First-principles data

H/Si(110) (1 H on each first-layer Si), reaction Si-H* + MoCl5 → Si-MoCl4* + HCl, slab cell with a surface area of 1.25 nm² | rev-vdW-DF2//r2SCAN+rVV10 (remark: r2SCAN+rVV10 missed its lab check on barriers; a spin crossing wasn't calculated) | activation barrier (from the adsorbed state) 1.26 eV | transition-state energy (relative to the separated reactants) 0.79 eV
amorphous Al$_{2}$O$_{3}$ with 7.2 OH/nm², reaction C5H7O2* + H2O → Hacac + OH* at a full inhibitor layer of acetylacetone (enol) (bound by Hacac + OH* → C5H7O2* + H2O; 3.6 per nm²), slab cell with a surface area of 1.11 nm² | r2SCAN+rVV10 (remark: this method missed its lab check on layers' densities and losses; one patch of a glass that a learned potential made; the slab has a lower form; the top comes before the co-reactant splits) | activation barrier (from the adsorbed state) 1.35 eV | transition-state energy (relative to the separated reactants) 0.47 eV
Ru (10$\bar{1}$0), bare, reaction MoOCl4 → MoOCl3* + Cl*, slab cell with a surface area of 0.92 nm² | optB88-vdW//r2SCAN+rVV10 (remark: r2SCAN+rVV10 missed its lab check on barriers; a bond of the adsorbed molecule is much longer than in the gas; its electronic state is in doubt; other bonds change too; r2SCAN+rVV10's magnetism here may be an artefact) | activation barrier (from the adsorbed state) 0.14 eV
Si0.5Ge0.5(100)-(2×1), with one H on each dimer atom, reaction Si-H* + SiH3Cl → Si-SiH3* + HCl, 1.22 nm² cell | optB88-vdW//r2SCAN+rVV10 (remark: r2SCAN+rVV10 missed its lab check on barriers; one random arrangement of the alloy) | activation barrier (from the adsorbed state) 1.74 eV | transition-state energy (relative to the separated reactants) 1.39 eV
Ir (111), bare, reaction Ru(EtCp)2 → C14H17Ru* + H* (by C-H scission; Ru(EtCp)2 = bis(ethylcyclopentadienyl)ruthenium), slab cell with a surface area of 1.02 nm² | RPBE//r2SCAN+rVV10 (remark: r2SCAN+rVV10 missed its lab check on barriers; a higher saddle may lie on the way; crowded by its periodic images; the adsorbed molecule has a nearly broken bond) | activation barrier (from the adsorbed state) 1.14 eV
(101) face of α-cristobalite (SiO$_{2}$) bearing 4.9 silicon–hydrogen bonds per square nanometer, reaction Si-H* + Hf(MeCp)2Me(OMe) → Si-Hf(MeCp)2(OMe)* + CH4 (Hf(MeCp)2Me(OMe) = methoxo(methyl)bis(methylcyclopentadienyl)hafnium), slab cell with a surface area of 1.63 nm² | optB88-vdW//r2SCAN+rVV10 (remark: r2SCAN+rVV10 missed its lab check on barriers) | activation barrier (from the adsorbed state) 1.80 eV | transition-state energy (relative to the separated reactants) 0.96 eV
bare amorphous HfO$_{2}$ surface, reaction Ru(tmm)(CO)3 → RuC7H6O3* (in which its C bonds to the surface's O; Ru(tmm)(CO)3 = tricarbonyl(trimethylenemethane)ruthenium), slab cell with a surface area of 1.19 nm² | ωB97M-V//r2SCAN+rVV10 (remark: r2SCAN+rVV10 missed its lab check on barriers; one patch of a glass that a learned potential made; the adsorbed molecule has a nearly broken bond) | activation barrier (from the adsorbed state) 0.38 eV
(0001)-oriented β-Si$_{3}$N$_{4}$ surface exposing 6.0 Si-H sites/nm² and 6.0 NH sites/nm², reaction Si-H* + Ru(tmm)(CO)3 → Si-Ru(CO)3(tmm·H)* (Ru(tmm)(CO)3 = tricarbonyl(trimethylenemethane)ruthenium), slab cell with a surface area of 1.50 nm² | HSE06-D3(BJ)//r2SCAN+rVV10 (remark: r2SCAN+rVV10 missed its lab check on barriers; from a constrained structure, not a true saddle) | activation barrier (from the adsorbed state) 2.16 eV | transition-state energy (relative to the separated reactants) 1.53 eV
hydroxylated wurtzite ZnO(0001), with 5.6 bridging OH per nm², reaction O-H* + HfCp(NMe2)3 → O-Hf(C5H5)(NMe2)2* + HNMe2 (HfCp(NMe2)3 = (cyclopentadienyl)tris(dimethylamido)hafnium), 1.08 nm² cell | r2SCAN+rVV10 (remark: this method missed its lab check on barriers; a lower path may exist; a lower, reacted state exists; includes a rearrangement of the surface; other bonds change too; the adsorbed molecule has a nearly broken bond; the polar slab has an unscreened field) | activation barrier (from the adsorbed state) 0.11 eV
hydrogen-terminated 4H-SiC(0001) surface with one H bonded to each topmost Si, reaction Ru(tmm)(CO)3 → Ru(tmm)(CO)2* + CO (Ru(tmm)(CO)3 = tricarbonyl(trimethylenemethane)ruthenium), slab cell with a surface area of 0.98 nm² | optB88-vdW//r2SCAN+rVV10 (remark: r2SCAN+rVV10 missed its lab check on barriers; on the hexagonally stacked one of this polytype's two terraces) | activation barrier (from the adsorbed state) 1.79 eV | transition-state energy (relative to the separated reactants) 1.33 eV
bare TiN(100) slab, reaction Ru(EtCp)2 → C14H17Ru* + H* (by C-H scission, on the surface's metal atoms; Ru(EtCp)2 = bis(ethylcyclopentadienyl)ruthenium) at a full inhibitor layer of octylphosphonic acid (bound by OctPO3H2 → PC8H18O3* + ½ H2; 5.0 per nm²), less one molecule per cell,, slab cell with a surface area of 1.78 nm² | optB88-vdW//r2SCAN+rVV10 (remark: not checked against measurements; a lower path may exist; from a constrained structure, not a true saddle; its electronic state is in doubt) | activation barrier (from the adsorbed state) 3.55 eV
native oxide of tungsten, modeled as amorphous WO$_{3}$ with 4.1 OH per nm², reaction C6H11O* + H* → C6H12O at a full inhibitor layer of 3-hexyne (bound by hexyne + H* → C6H11*; 2.7 per nm²), slab cell with a surface area of 1.46 nm² | r2SCAN+rVV10 (remark: this method missed its lab check on layers' densities and losses; one patch of a glass that a learned potential made) | activation barrier 1.87 eV | reaction energy (to the adsorbed products) 0.57 eV | reaction energy (to the separated products) 2.13 eV | desorption energy of the gaseous product 1.55 eV
clean c-TaN(100), distorted, reaction Ru(EtCp)2 → Ru(EtCp)* + EtCp* (Ru(EtCp)2 = bis(ethylcyclopentadienyl)ruthenium), slab cell with a surface area of 1.54 nm² | RPBE//r2SCAN+rVV10 (remark: r2SCAN+rVV10 missed its lab check on barriers; a higher saddle may lie on the way; a structure isn't fully relaxed; its electronic state is in doubt; the ideal slab's distortion is peculiar to this cell; the saddle may be that of another motion) | activation barrier (from the adsorbed state) 1.51 eV | transition-state energy (relative to the separated reactants) 2.07 eV
amorphous MoO$_{3}$ with 4.1 OH/nm² (model of the native oxide on Mo), reaction C4H9S* + H2O → BuSH + OH* at a full inhibitor layer of butanethiol (bound by BuSH + OH* → C4H9S* + H2O; 4.1 per nm²), slab cell with a surface area of 1.46 nm² | rev-vdW-DF2//r2SCAN+rVV10 (remark: r2SCAN+rVV10 missed its lab check on layers' densities and losses; from a constrained structure, not a true saddle; one patch of a glass that a learned potential made) | activation barrier (from the adsorbed state) 1.31 eV | transition-state energy (relative to the separated reactants) 0.89 eV
amorphous Ta2O5 with 4.7 OH per nm², carrying the product of O-H* + Ru(acac)3 → O-Ru(acac)2* + Hacac, reaction Ru(acac)2* + H2 → RuH(acac)* + Hacac, slab cell with a surface area of 1.27 nm² | r2SCAN+rVV10 (remark: not checked against measurements; a higher saddle may lie on the way; an unconfirmed saddle; one patch of a glass that a learned potential made; the slab has a lower form) | activation barrier (from the adsorbed state) 1.42 eV
Cu (100), bare, reaction HfCp(NMe2)3 → Hf(C5H5)(NMe2)2* + NMe2* (HfCp(NMe2)3 = (cyclopentadienyl)tris(dimethylamido)hafnium), slab cell with a surface area of 1.01 nm² | r2SCAN+rVV10 (remark: this method missed its lab check on barriers; crowded by its periodic images; the adsorbed molecule has a nearly broken bond) | activation barrier (from the adsorbed state) 0.72 eV